DFT results

HSE06 hybrid DFT gives Al substituting for Si (AlSi) (next to 1 Si and 3 Sn) in Sn3Si2 (Cm) (site fraction 1/12) a DOS within ~0.4 eV of E_F of 0.122 states/eV per atom. HSE06 hybrid DFT predicts that Ni substituting for Zn (NiZn) (4-fold site) in Sr2Zn3InAl4 (C222) (site fraction 1/9) has a DOS within ~0.4 eV of E_F of 0.304 states/eV per atom. r2SCAN meta-GGA predicts that a neutral Al-on-Ni antisite in ScNi2Al3 (P63/mmc) (48-atom cell) has a DOS within ~0.4 eV of E_F of 0.396 states/eV per atom. DFT-LDA predicts that In4GaAs4N (I4/m) has a DOS within ~0.4 eV of E_F of 0.409 states/eV per atom.